Simulation summary

| formula | space group | case | functional | remark | result |
|---|---|---|---|---|---|
| L12 Cu3Pd | No. 221 | Bi substitutional on Cu, 1 in every 24 substituted | PBEsol | - | electronic density of states near the Fermi level (within about 0.4 eV) 0.304 states/eV per atom |
| B2 MnNi | No. 221 | - | rev-vdW-DF2 | - | electronic density of states near the Fermi level (within about 0.4 eV) 0.832 states/eV per atom; degree of spin polarisation around E_F -40.17 %; largest atomic spin magnetic moment 3.390 μ_B |
| Mg2CrRh5B2 | P4/mbm | C substituting for B, 1 in 8 | r2SCAN+rVV10 | not the ground state | electronic density of states near the Fermi level (within about 0.4 eV) 0.457 states/eV per atom; degree of spin polarisation around E_F 39.98 %; net spin magnetisation per cell 10.51 μ_B; largest atomic spin magnetic moment 2.840 μ_B |
| manganese mercury telluride (MnHgTe2) | No. 166 | Ga substitutional on Hg, 1 in every 7 substituted | LDA | - | electronic density of states near the Fermi level (within about 0.4 eV) 0.437 states/eV per atom; degree of spin polarisation around E_F 21.06 %; net spin magnetisation per cell 23.75 μ_B; largest atomic spin magnetic moment 3.764 μ_B |
| zirconium boride (ZrB2) | No. 164 | Y substitutional on Zr, 1 in every 18 substituted | OFR2 | - | electronic density of states near the Fermi level (within about 0.4 eV) 0.081 states/eV per atom |
| calcium hafnium sulfide (CaHf4S8) | No. 166 | - | r2SCAN+SOC | - | electronic density of states near the Fermi level (within about 0.4 eV) 0.319 states/eV per atom |
| PtCuAl6 | Pmmm | - | r²SCAN | - | electronic density of states near the Fermi level (within about 0.4 eV) 0.305 states/eV per atom |
| scandium carbide (Sc3C2) | No. 167 | Ti substitutional on Sc, 1 in every 18 substituted | optB88-vdW | - | electronic density of states near the Fermi level (within about 0.4 eV) 0.679 states/eV per atom |
| OSi3Ti5 | No. 193 | Zr substitutional on Ti (8-fold site), x_Zr = 5% | HSE06 | - | electronic density of states near the Fermi level (within about 0.4 eV) 0.370 states/eV per atom |
| intermetallic TiCu2Al | No. 225 | Hf substitutional on Ti, 1 in every 8 substituted | HSE12s | - | electronic density of states near the Fermi level (within about 0.4 eV) 0.334 states/eV per atom |
| intermetallic WMoCu2Al8 | No. 149 | neutral Mo-on-Cu antisite (next to 9 Al and 3 W), 36-atom simulation cell | r2SCAN+SOC | - | electronic density of states near the Fermi level (within about 0.4 eV) 0.444 states/eV per atom |
| Ti2TaNbC4 | Pmmm | neutral Ta-on-Ti antisite, 32-atom cell | PBEsol | - | electronic density of states near the Fermi level (within about 0.4 eV) 0.281 states/eV per atom |